We ran DFT (r2SCAN) on the (110) K₄AgCl₅ surface (space group I4, No. 79) (film thickness 13.5 Å) and found that its calculated E_g^dir is 3.719 eV. When a neutral O interstitial in MnPtNi2 (space group P4/mmm) (32-atom cell, from the pure elements) is calculated with DFT (r2SCAN), the defect formation energy is -1.1 eV.